First-principles data

formula & system & theory & remark & log₁₀ of the uptake-rate ratio of oxidized Cu to SiO$_{2}$ at 150 °C & log₁₀ of the uptake-rate ratio of oxidized Cu to SiO$_{2}$ at 250 °C & log₁₀ of the uptake-rate ratio of oxidized Cu to SiO$_{2}$ at 350 °C \\
\hline
Cu2O(100) with 5.6 bridging OH per nm² (a model of copper's native oxide) versus amorphous SiO2 with 4.1 OH per nm² & initial uptake of trimethylaluminium with no inhibitor, precursor at 10 Pa & transition-state theory on optB88-vdW//r²SCAN+rVV10 (no better than guessing on published processes) & r2SCAN+rVV10 missed its lab check on sticking probabilities; first steps on ideal surfaces, not a film's selectivity; one patch of a glass that a learned potential made; the slab has a lower form; this approach missed its lab check on selectivity & 0.0 & 0.0 & 0.0 \\